Calculated properties

- LiMnVCl6 in P312: PBEsol+U highest vibration at Γ, with the longitudinal shift 360 cm⁻¹